Computed values

Compound  System  Method  Remark  Infrared intensity lost (per cell, as that of one line of the same height) [km/mol]
β-Si3N4(0001) surface terminated with 6.0 NH2 and 6.0 NH per nm²  loss peak (mostly the antisymmetric N-H stretch of weakly hydrogen-bonded NH2 bonded to Si) in the infrared difference spectrum (after less before, reacting groups only, field normal to the surface, 20 cm-1 line width) of the step N-H* + HfBr4 → N-HfBr3* + HBr, 1.5 nm² surface cell  r2SCAN+rVV10  not checked against measurements; the product may have lower forms  22
H-covered Al0.25Ga0.75N(0001)  loss peak (mostly the Ga-H stretch of GaH bonded to three N) in the infrared difference spectrum (after less before, reacting groups only, field normal to the surface, 20 cm-1 line width) of the step H* + H* → H2(g) (at two neighbouring top atoms (Ga-H and Ga-H); with H on three top atoms in four), 1.0 nm² surface cell  r2SCAN+rVV10  not checked against measurements; the product may have lower forms  50
SiO2(101) (α-cristobalite, 4.9 single silanols/nm²)  loss peak (mostly the O-H stretch of weakly hydrogen-bonded OH bonded to Si; the lower in wavenumber of 2 such) in the infrared difference spectrum (after less before, reacting groups only, field normal to the surface, 20 cm-1 line width) of the step O-H* + Ru(EtCp)(dmpd) → O-Ru(EtCp)* + Hdmpd (dmpd = 2,4-dimethylpentadienyl), 1.6 nm² surface cell  r2SCAN+rVV10  not checked against measurements; the product may have lower forms  18
H-passivated Si(100)-2×1 surface made up of H–Si–Si–H dimers  loss peak (mostly the Si-H stretch of SiH bonded to three Si) in the infrared difference spectrum (after less before, reacting groups only, field normal to the surface, 20 cm-1 line width) of the step Si-H* + SiPh(OMe)3 → Si-SiPh(OMe)2* + MeOH, 1.2 nm² surface cell  r2SCAN+rVV10  not checked against measurements; the product may have lower forms  18
amorphous InGaZnO4 surface with 6.9 OH groups per nm²  loss peak (mostly the O-H stretch of OH bonded to Ga) in the infrared difference spectrum (after less before, reacting groups only, field normal to the surface, 20 cm-1 line width) of the step O-H* + HfCl4 → O-HfCl3* + HCl, 1.2 nm² surface cell  r2SCAN+rVV10  not checked against measurements; one small patch, and a learned potential made the glass; the product may have lower forms  7.9
hydroxylated alpha-Al2O3 (0001) carrying 15.3 × 10¹⁴ bridging OH/cm²  loss peak (mostly the O-H stretch of OH bonded to Hf; the higher in wavenumber of 2 such) in the infrared difference spectrum (after less before, reacting groups only, field normal to the surface, 20 cm-1 line width) of the step O-H* + O-Hf(OH)3* → (O)2Hf(OH)2* + H2O (earlier: HfCl4 binds at O-H and loses Cl as HCl, then H2O replaces the grafted group's Cl with OH, releasing HCl (three times)), 1.4 nm² surface cell  r2SCAN+rVV10  not checked against measurements; the product may have lower forms  22
bare Ru(0001) surface  loss peak (mostly the symmetric C-H stretch of CH3 bonded to O) in the infrared difference spectrum (after less before, reacting groups only, field normal to the surface, 20 cm-1 line width) of the step OMe* → O* + CH3* (earlier: OMe is adsorbed alone), 1.0 nm² surface cell  r2SCAN+rVV10  not checked against measurements; the product may have lower forms  22
hydroxylated monoclinic HfO2(-111), with 2.3 terminal OH and 2.3 bridging OH per nm²  loss peak (mostly the O-H stretch of hydrogen-bonded OH bonded to two Hf) in the infrared difference spectrum (after less before, reacting groups only, field normal to the surface, 20 cm-1 line width) of the step O-H* + Si(nPr)Cl3 → O-Si(nPr)Cl2* + HCl, 1.3 nm² cell  r2SCAN+rVV10  not checked against measurements; the product may have lower forms  75